According to HSE06, Ba,Mo-codoped polar orthorhombic ZrO2 (Pca2₁) with 3.12% Ba and 3.12% Mo on the cation sites (at zero stress, single quasirandom Zr30BaMoO64 supercell without domain walls, tensor axes: 1 long axis, 3 along P (P = 0 in fluorite)) (remark: not checked against measurements) has an effective thin-film piezoelectric constant d33,f, clamped in plane, along c of -5.36 pm/V.